DFT results

| Formula | Symmetry | Functional | Result |
|---|---|---|---|
| NdCaRbCl6 | P-31c, #163 | r²SCAN+rVV10 | electron density-of-states effective mass 13 m_e; Nc at 300 K 1.1e+21 cm^-3; splitting between the lowest and second-lowest conduction bands 0.00 eV; mh* 5.7 m_e; mdh* 12 m_e; Nv at 300 K 1.1e+21 cm^-3 |
| CaBaAsH | P63mc, #186 | r²SCAN+rVV10 | electron density-of-states effective mass 2.5 m_e; Nc at 300 K 9.9e+19 cm^-3; splitting between the lowest and second-lowest conduction bands 0.47 eV; mh* 2.1 m_e; mdh* 6.6 m_e; Nv at 300 K 4.3e+20 cm^-3 |
| WGdN3 | P21/m, #11 | r2SCAN | electron density-of-states effective mass 1.0 m_e; Nc at 300 K 2.7e+19 cm^-3; energy difference from the first conduction band to the next with the same spin 0.49 eV; mh* 1.1 m_e; mdh* 2.9 m_e; Nv at 300 K 1.2e+20 cm^-3 |
| C19H19NS | P21, #4 | r²SCAN+rVV10 | electron density-of-states effective mass 7.2 m_e; Nc at 300 K 4.9e+20 cm^-3; splitting between the lowest and second-lowest conduction bands 0.00 eV; mh* 14 m_e; mdh* 8.2 m_e; Nv at 300 K 5.8e+20 cm^-3 |
| Ti2LaKO6 | C2/c, #15 | r2SCAN | electron density-of-states effective mass 7.8 m_e; Nc at 300 K 5.5e+20 cm^-3; splitting between the lowest and second-lowest conduction bands 0.00 eV; mh* 5.7 m_e; mdh* 6.9 m_e; Nv at 300 K 4.6e+20 cm^-3 |
| SnScCo2O6 | R3, #146 | r²SCAN+U | electron density-of-states effective mass 4.7 m_e; Nc at 300 K 2.6e+20 cm^-3; energy difference from the first conduction band to the next with the same spin 0.24 eV; separation between the spin-up and spin-down conduction band minima 0.21 eV; mh* 2.9 m_e; mdh* 5.3 m_e |
| NbNa2Se3 | P-1, #2 | r2SCAN | electron density-of-states effective mass 4.3 m_e; Nc at 300 K 2.2e+20 cm^-3; splitting between the lowest and second-lowest conduction bands 0.15 eV; mh* 3.1 m_e; mdh* 6.9 m_e; Nv at 300 K 4.6e+20 cm^-3 |
| C12H12Br4O2 | C2/c, #15 | r²SCAN+rVV10 | electron density-of-states effective mass 11 m_e; Nc at 300 K 8.6e+20 cm^-3; splitting between the lowest and second-lowest conduction bands 0.00 eV; mh* 8.7 m_e; mdh* 7.3 m_e; Nv at 300 K 4.9e+20 cm^-3 |
| Rb3KCaCl6 | R-3c | r²SCAN+rVV10 | electron density-of-states effective mass 0.45 m_e; Nc at 300 K 7.5e+18 cm^-3; splitting between the lowest and second-lowest conduction bands 0.98 eV; mh* 18 m_e; mdh* 20 m_e; Nv at 300 K 2.3e+21 cm^-3 |
| CoPO4 | P21/c, #14 | r²SCAN+U | electron density-of-states effective mass 12 m_e; Nc at 300 K 9.9e+20 cm^-3; energy difference from the first conduction band to the next with the same spin 0.00 eV; mh* 12 m_e; mdh* 14 m_e; Nv at 300 K 1.3e+21 cm^-3 |
| ClO2GeF5 | C2221, #20 | r²SCAN+rVV10 | electron density-of-states effective mass 11 m_e; Nc at 300 K 9.3e+20 cm^-3; splitting between the lowest and second-lowest conduction bands 0.00 eV; mh* 43 m_e; mdh* 23 m_e; Nv at 300 K 2.7e+21 cm^-3 |
| AlMnSi | I4mm, #107 | r2SCAN | electron density-of-states effective mass 4.5 m_e; Nc at 300 K 2.4e+20 cm^-3; splitting between the lowest and second-lowest conduction bands 0.85 eV; mh* 1.3 m_e; mdh* 3.2 m_e; Nv at 300 K 1.5e+20 cm^-3 |
| SnGeO3 | R-3, #148 | r²SCAN+rVV10 | electron density-of-states effective mass 3.6 m_e; Nc at 300 K 1.7e+20 cm^-3; splitting between the lowest and second-lowest conduction bands 1.14 eV; mh* 0.52 m_e; mdh* 0.53 m_e; Nv at 300 K 9.6e+18 cm^-3 |
| TcAgBr5 | C2/c, #15 | r²SCAN+rVV10 | electron density-of-states effective mass 3.7 m_e; Nc at 300 K 1.8e+20 cm^-3; energy difference from the first conduction band to the next with the same spin 0.28 eV; mh* 2.3 m_e; mdh* 3.9 m_e; Nv at 300 K 1.9e+20 cm^-3 |
| Fe4DyBaO7 | P1, #1 | r²SCAN+U | electron density-of-states effective mass 6.7 m_e; Nc at 300 K 4.4e+20 cm^-3; energy difference from the first conduction band to the next with the same spin 0.08 eV; separation between the spin-up and spin-down conduction band minima 0.42 eV; mh* 4.0 m_e; mdh* 2.3 m_e |
| Mg5SnO10B2 | C2/m, #12 | r2SCAN | electron density-of-states effective mass 0.46 m_e; Nc at 300 K 7.9e+18 cm^-3; splitting between the lowest and second-lowest conduction bands 0.81 eV; mh* 20 m_e; mdh* 13 m_e; Nv at 300 K 1.1e+21 cm^-3 |
| SrNaAs | P-62m, #189 | r²SCAN+rVV10 | electron density-of-states effective mass 0.17 m_e; Nc at 300 K 1.7e+18 cm^-3; splitting between the lowest and second-lowest conduction bands 0.27 eV; mh* 0.50 m_e; mdh* 0.72 m_e; Nv at 300 K 1.5e+19 cm^-3 |
| SrHClF2 | P21/m | r2SCAN | electron density-of-states effective mass 0.48 m_e; Nc at 300 K 8.4e+18 cm^-3; splitting between the lowest and second-lowest conduction bands 0.55 eV; mh* 2.0 m_e; mdh* 7.7 m_e; Nv at 300 K 5.3e+20 cm^-3 |
| MnGe2Te2F2 | P-4m2, #115 | r2SCAN | electron density-of-states effective mass 0.39 m_e; Nc at 300 K 6.2e+18 cm^-3; energy difference from the first conduction band to the next with the same spin 0.13 eV; mh* 0.37 m_e; mdh* 1.1 m_e; Nv at 300 K 2.7e+19 cm^-3 |
| NbVCo2Ge2 | Pm | r2SCAN | electron density-of-states effective mass 0.51 m_e; Nc at 300 K 9.2e+18 cm^-3; splitting between the lowest and second-lowest conduction bands 0.08 eV; mh* 1.5 m_e; mdh* 2.4 m_e; Nv at 300 K 9.1e+19 cm^-3 |
| BiPr3O7 | Cmcm, #63 | r2SCAN | electron density-of-states effective mass 0.70 m_e; Nc at 300 K 1.5e+19 cm^-3; splitting between the lowest and second-lowest conduction bands 1.02 eV; mh* 2.0 m_e; mdh* 2.8 m_e; Nv at 300 K 1.1e+20 cm^-3 |
| C6H6LaNO8S | P-1 | r²SCAN+rVV10 | electron density-of-states effective mass 8.9 m_e; Nc at 300 K 6.7e+20 cm^-3; splitting between the lowest and second-lowest conduction bands 0.09 eV; mh* 12 m_e; mdh* 11 m_e; Nv at 300 K 9.2e+20 cm^-3 |
| URb2Se3S | Immm, #71 | r²SCAN+rVV10 | electron density-of-states effective mass 6.0 m_e; Nc at 300 K 3.7e+20 cm^-3; splitting between the lowest and second-lowest conduction bands 0.00 eV; mh* 0.88 m_e; mdh* 1.4 m_e; Nv at 300 K 4e+19 cm^-3 |
| alpha-TeI | - | r²SCAN+rVV10 | electron density-of-states effective mass 0.30 m_e; Nc at 300 K 4.2e+18 cm^-3; splitting between the lowest and second-lowest conduction bands 0.21 eV; mh* 1.8 m_e; mdh* 3.3 m_e; Nv at 300 K 1.5e+20 cm^-3 |
| BaBePO4F | Cc, #9 | r2SCAN | electron density-of-states effective mass 0.49 m_e; Nc at 300 K 8.7e+18 cm^-3; splitting between the lowest and second-lowest conduction bands 0.62 eV; mh* 11 m_e; mdh* 21 m_e; Nv at 300 K 2.4e+21 cm^-3 |
| SrMg5Sb4 | P-3m1 | r²SCAN+rVV10 | electron density-of-states effective mass 1.4 m_e; Nc at 300 K 4.2e+19 cm^-3; splitting between the lowest and second-lowest conduction bands 0.28 eV; mh* 0.32 m_e; mdh* 0.45 m_e; Nv at 300 K 7.6e+18 cm^-3 |
| Rb3CeTb3Se8 | R-3m | r²SCAN+rVV10 | electron density-of-states effective mass 29 m_e; Nc at 300 K 3.9e+21 cm^-3; splitting between the lowest and second-lowest conduction bands 0.17 eV; mh* 1.1 m_e; mdh* 2.3 m_e; Nv at 300 K 8.5e+19 cm^-3 |
| CsHSi2O5 | Pnma, #62 | r2SCAN | electron density-of-states effective mass 0.50 m_e; Nc at 300 K 8.9e+18 cm^-3; splitting between the lowest and second-lowest conduction bands 0.95 eV; mh* 7.9 m_e; mdh* 11 m_e; Nv at 300 K 9.6e+20 cm^-3 |
| AgYSrTe3 | P21/m, #11 | r²SCAN+rVV10 | electron density-of-states effective mass 0.61 m_e; Nc at 300 K 1.2e+19 cm^-3; splitting between the lowest and second-lowest conduction bands 0.36 eV; mh* 0.58 m_e; mdh* 0.97 m_e; Nv at 300 K 2.4e+19 cm^-3 |
| C12H14N2O3S3 | P-1, #2 | r²SCAN+rVV10 | electron density-of-states effective mass 4.2 m_e; Nc at 300 K 2.1e+20 cm^-3; splitting between the lowest and second-lowest conduction bands 0.13 eV; mh* 4.1 m_e; mdh* 3.9 m_e; Nv at 300 K 2e+20 cm^-3 |
| ScMn2O5 | Pbam, #55 | r²SCAN+U | electron density-of-states effective mass 5.2 m_e; Nc at 300 K 2.9e+20 cm^-3; energy difference from the first conduction band to the next with the same spin 0.12 eV; mh* 2.7 m_e; mdh* 4.4 m_e; Nv at 300 K 2.3e+20 cm^-3 |
| BiCa3P | P21/m, #11 | r²SCAN+rVV10 | electron density-of-states effective mass 0.22 m_e; Nc at 300 K 2.5e+18 cm^-3; splitting between the lowest and second-lowest conduction bands 0.37 eV; mh* 0.43 m_e; mdh* 2.1 m_e; Nv at 300 K 7.7e+19 cm^-3 |